Calculated properties

- Er4Ni2InGe4 (space group #12): r²SCAN relative increase in electrical resistivity with temperature at 300 K 0.35 % per K, electrical resistivity at 77 K 8.3 μΩ-cm, ρ_wire (8 nm, 300 K, best of three axes) 58 μΩ-cm, electronic mean free path λ at T = 300 K weighted by contribution to the current 7.7 nm, Drude lifetime τ_D at T = 300 K 16 fs, carrier thermal conductivity at 300 K according to the Wiedemann–Franz law 16 W m⁻¹ K⁻¹
- SiP (space group #166), holes: r2SCAN+SOC (remark: The undoped crystal's own electrons and holes change the coefficient by 10 μV/K or more up to 10¹⁸ per cm³ at 600 K and up to 10¹⁹ at 900 K, and the second set's often at heavier doping and lower temperature too. Those values hang on the gap, and on giving electrons and holes the same relaxation time. r2SCAN usually makes a gap too narrow. HSE06 gives these bands a gap of 1.09 eV) thermopower at 900 K for a doping level of 1e+18 cm⁻³ 73 μV K⁻¹, thermopower at 900 K for a doping level of 1e+19 cm⁻³ 350 μV K⁻¹, thermopower at 900 K for a doping level of 1e+20 cm⁻³ 190 μV K⁻¹